{"formula": "MgCl2", "sg": "P-4m2", "xc": "DFT-LDA", "computed energy band gap [eV]": 4.7, "measured": "MgCl2 (R-3m): band gap = 9.2 eV"}
{"formula": "A15 Ta3Sn", "case": "under biaxial strain of -1.2% in the (001) plane", "xc": "DFT-LDA", "computed energy band gap [eV]": 0.0, "measured": "unstrained Ta3Sn (A15, Pm-3n): band gap = 0 eV (a metal, no gap)"}
{"formula": "Sn5SSe4", "sg": "Immm", "case": "keeping the Ge5SSe4 lattice", "xc": "r2SCAN meta-GGA", "average nearest-neighbour interatomic distance [Å]": 2.768, "avg. NN distance at the Sn site (6 neighbors) [Å]": 2.787}
{"formula": "K2HF", "sg": "P4/mmm", "case": "(110)-plane biaxial strain: +3%, cell clamped out of plane", "xc": "WC", "directionally averaged hole effective mass (harmonic mean) [m_e]": 1.294}
{"formula": "Tl2SnGeCl6", "sg": "P4/mmm", "xc": "DFT (PBEsol)", "calculated density [g/cm3]": 4.521, "average nearest-neighbour interatomic distance [Å]": 2.807, "length of lattice vector a [Å]": 5.303, "cell length c [Å]": 10.62, "avg. NN distance at the Tl site (12 neighbors) [Å]": 3.754}
{"formula": "In2GaAs3", "sg": "I-4m2", "case": "under biaxial strain of +2.4% in the (001) plane", "xc": "PBE+D4", "cell volume per atom [A^3/atom]": 27}
{"formula": "TiTa2NbC4", "sg": "Cmmm", "case": "applied [100]–[001] shear of +6.75%", "xc": "DFT (PBEsol)", "computed energy band gap [eV]": 0.0}
{"formula": "orthorhombic Ba2LaCu3O7", "case": "under biaxial strain of +1.5% in the (001) plane", "xc": "DFT (PBE)", "elastic strain energy [meV atom⁻¹]": 4.426, "⟨σ_∥⟩ (tension positive) [GPa]": 3.343}
{"formula": "TiTa", "sg": "Cmmm", "xc": "PET-OMAD-S (machine-learned potential)", "cell volume per atom [A^3/atom]": 17}
{"formula": "ZrPbSi3Ge5", "sg": "P1", "xc": "MS2", "remark": "doubtful: it includes the strain energy of another functional's geometry", "ΔE_f [eV/atom]": 0.2}
{"formula": "Mg2LaNi9", "sg": "R-3m", "case": "under biaxial strain of +0.5% in the (0001) plane", "xc": "DFT (PBEsol)", "perpendicular strain ε_⊥ along the (0001) normal [%]": -0.322}
{"formula": "Cs2PbSe3", "sg": "C2/m", "case": "at 3 GPa", "xc": "GLLB-SC", "directionally averaged hole effective mass (harmonic mean) [m_e]": 0.580}
{"formula": "Sn6SiO8", "sg": "P6_3mc", "case": "(0001)-plane biaxial strain: -2.4%, cell clamped out of plane", "xc": "PBE+D3", "computed minimum direct band gap [eV]": 1.299}
{"formula": "TaW2Mo3N6", "sg": "P3m1", "case": "(11-20)-plane biaxial strain: +1.5%, cell clamped out of plane", "xc": "DFT (PBE)", "N(E) within ~0.4 eV of E_F [states/eV per atom]": 0.727, "elastic strain energy [meV atom⁻¹]": 11.27, "⟨σ_∥⟩ (tension positive) [GPa]": 9.530}
{"formula": "ZnHfF6", "sg": "Fm-3m", "xc": "DFT (PBE)", "remark": "doubtful", "directionally averaged hole effective mass (harmonic mean) [m_e]": 1.186}
{"formula": "SnWO5", "sg": "Pmc21", "xc": "r2SCAN meta-GGA", "computed energy band gap [eV]": 2.6}
{"formula": "PbCdSeTe", "sg": "R3m", "case": "at 8 GPa", "xc": "DFT (PBE)", "lowest zone-center optical phonon frequency (negative if imaginary) [1/cm]": 77.66}
{"formula": "Co4IrSi10", "sg": "C2/m", "xc": "DFT (PBE)", "cell volume per atom [A^3/atom]": 13}
{"formula": "B2NP", "sg": "P-6m2", "case": "at 1.5 GPa", "xc": "HSE06@PBE", "computed minimum direct band gap [eV]": 0.667}
{"formula": "Zr3Tl", "sg": "Pm-3n", "xc": "SevenNet-0 (machine-learned potential)", "remark": "without LO-TO splitting", "ω_max(Γ) [1/cm]": 172}
{"formula": "ScTaInC", "sg": "P-3m1", "case": "ordered P3m1 structure with 0% unlike-atom pairs", "xc": "SCAN", "N(E) within ~0.4 eV of E_F [states/eV per atom]": 0.387}
{"formula": "SnGeSe2", "case": "two-dimensional crystal", "xc": "DFT (PBE)", "remark": "doubtful", "electron affinity (EA) [eV]": 3.7}
{"formula": "Li4Nb3Mn3Te2O16", "sg": "Cm", "xc": "r2SCAN meta-GGA", "remark": "not the ground state", "minimum distance from Mn to its nearest neighbors [Å]": 2.066, "longest Mn–neighbour distance in the first coordination sphere [Å]": 2.307}
{"formula": "NbW", "sg": "R-3m", "xc": "vdW-DF2", "N(E) within ~0.2 eV of E_F [states/eV per atom]": 1.179, "⟨v_F⟩ [10⁵ m/s]": 4.901}